Computed values

Q: What does DFT-LDA give for a F_O center (4-fold site) in monoclinic Ba2LaNbO6 (C2/m) (F doping level: 16.7%) (remark: doubtful: the moment doesn't fit the electron count, so bands are partly filled on this k-mesh)?
A: The calculated widest band gap in the vicinity of the Fermi level is 3.228 eV and the calculated energy gap between occupied and unoccupied states is 0.000 eV.